First-principles data

In0.5625Al0.375Ga0.0625As/InP, coherently strained to (001)-oriented InP was studied in HSE06 + SOC, where its electron barrier from the first layer into the second equals -0.0445 eV, its hole barrier from the first layer into the second equals 0.257 eV, its calculated first layer's gap equals 1.17 eV and its calculated second layer's gap equals 1.38 eV. rhombohedral Ba3W2O9 (11-20) on top of tetragonal AuBr (001) was studied in r²SCAN+rVV10, where its work of separation equals 0.277 J/m², its shortest distance across equals 2.89 Å and its interface dipole equals -0.384 eV. Ge3 La1 Ti1(10-10) surface (P63/mmc) was studied in DFT-r2SCAN, where its work function equals 4.09 eV. I4/mmm Gd2BiO2(001) on Fm-3m PbS(100) was studied in r²SCAN+rVV10 (remark: this method failed a lab check: work of separation), where its work of separation equals 2.46 J/m².